Calculated properties

| Crystal | Space group | Case | Theory | Remark | E_form [eV] |
|---|---|---|---|---|---|
| HfSi2O6 | C2/c | neutral Si-on-Hf antisite, 36-atom cell, from the pure elements | HSE06 hybrid DFT | doubtful | 4.52 |
| GaIn₆As₇ | I4̄m2, no. 119 | neutral vacant As site (site 2 of 4), 28-atom simulation cell, with respect to the elemental phases | r2SCAN+D3(BJ) | - | 2.87 |
| Ni₅PtGeSi₅ | Pm, no. 6 | neutral vacant Ni site (site 4 of 5), 24-atom simulation cell, with respect to the elemental phases | PET-OMat-S (machine-learned potential) | - | 1.46 |
| PdSi₂P₃ | Imm2, no. 44 | neutral native Si interstitial, 30-atom simulation cell, with respect to the elemental phases | HSE06 hybrid DFT | doubtful: it includes the strain energy of another functional's geometry | 2.50 |
| PbSr₂Ge₂ | Cmmm, no. 65 | neutral Ge-on-Pb antisite defect, 30-atom simulation cell, with respect to the elemental phases | r2SCAN+rVV10 | - | 0.62 |
| TaNb15 | Cmmm | neutral Nb vacancy (site 3 of 7), 32-atom cell, Nb-rich | r2SCAN meta-GGA | - | 2.97 |
| Ca₈As₅S | I4̄, no. 82 | neutral vacant Ca site (site 1 of 2), 28-atom simulation cell, with respect to the elemental phases | SOGGA | doubtful: it includes the strain energy of another functional's geometry | 2.93 |
| AlInPSb | R3m, no. 160 | neutral vacant P site (next to 4 Al), 32-atom simulation cell, with respect to the elemental phases | r2SCAN+D3(BJ)-ATM | - | 3.75 |
| Zn₃Cs₂S₄ | Ibam, no. 72 | neutral vacant S site, 36-atom simulation cell, with respect to the elemental phases | DFT (PBEsol) | - | 3.12 |
| LaPd2O4 | I41/a | neutral Pd vacancy, 28-atom cell, from the pure elements | DFT (PBEsol) | - | 3.45 |
| Fe₂LaCaO₆ | R32, no. 155 | neutral vacant Fe site, 40-atom simulation cell, with respect to the elemental phases | r2SCAN meta-GGA | doubtful | 3.78 |
| Au₃RbSi | R3, no. 146 | neutral interstitial Kr atom, 35-atom simulation cell, with respect to the elemental phases | r2SCAN+SOC | doubtful: it includes the strain energy of another functional's geometry | 2.97 |
| C15 Pt₂Yb | - | neutral vacant Pt site, Yb-rich case, periodic cell with 24 atoms | PET-OMat-S (machine-learned potential) | - | 0.57 |
| PdNbGe | P6̄2m, no. 189 | neutral vacant Ge site (next to 6 Nb and 3 Pd), 27-atom simulation cell, with respect to the elemental phases | DFT (PBEsol) | - | 3.14 |
| Al₃RhMg₂ | P6₃/mmc, no. 194 | neutral Al-on-Rh antisite defect, 36-atom simulation cell, with respect to the elemental phases | HSE06 hybrid DFT | doubtful: it includes the strain energy of another functional's geometry | 2.57 |
| LaZnGa3 | I4mm | neutral Ga-on-Zn antisite, 25-atom cell, from the pure elements | PET-MAD-S 1.6 (machine-learned potential) | - | 0.01 |
| LiMoS2 | P-1 | neutral Mo-on-Li antisite (site 1 of 2), 32-atom cell, from the pure elements | r2SCAN meta-GGA | - | 3.40 |
| HgAuKS₂ | P1̄, no. 2 | neutral vacant S site (site 1 of 2), 30-atom simulation cell, with respect to the elemental phases | HSE06 hybrid DFT | doubtful: it includes the strain energy of another functional's geometry | 1.41 |
| Ir₈Nb | I4/mmm, no. 139 | neutral vacant Ir site (next to 10 Ir and 2 Nb), Nb-rich case, periodic cell with 27 atoms | MS0 | doubtful: it includes the strain energy of another functional's geometry | 2.34 |
| SnGe | R3m, no. 160 | neutral vacant Ge site (site 3 of 7), Ge-rich case, periodic cell with 42 atoms | DFT (PBEsol) | - | 1.28 |
| Ca3Pd4Al4 | I-42m | neutral Al-on-Pd antisite, 33-atom cell, from the pure elements | SCAN+rVV10 | doubtful: it includes the strain energy of another functional's geometry | 1.69 |
| Ni₃RuTi₄Si₄ | Pm, no. 6 | neutral Ru-on-Ti antisite defect (site 1 of 4), 24-atom simulation cell, with respect to the elemental phases | DFT (PBEsol) | - | 0.87 |
| Zn₄HgMgS₆ | P3m1, no. 156 | neutral interstitial Li atom, 36-atom simulation cell, with respect to the elemental phases | DFT (PBEsol) | - | 0.11 |
| BiYO₂I₂ | P4mm, no. 99 | neutral I-on-Bi antisite defect, 24-atom simulation cell, with respect to the elemental phases | MACE-MPA-0+D3(BJ) (machine-learned potential) | - | 3.27 |